DFT results

When Sc2Se2Te (space group Immm) is calculated with HISS, the lowest zone-center optical phonon frequency (negative if imaginary) is 48.91 1/cm.
When InSbSeTe$_2$ (space group C2/m) is calculated with r²SCAN+D3(BJ), the density ρ is 6.226 g/cc, the average nearest-neighbor distance is 2.842 Å, the lattice parameter a is 20.21 Å, the cell length b is 4.145 Å, the lattice constant c is 7.315 Å and the lattice angle β of the conventional cell is 96.39 degrees.
We ran optB88-vdW on Hg$_3$BeTe$_3$S (space group R3m) and found that its formation energy per atom is -0.2 eV per atom.
We ran r²SCAN+D3(BJ) on Sn$_3$ZrO$_8$ (space group Pmmm) and found that its average volume per atom is 12 A^3/atom.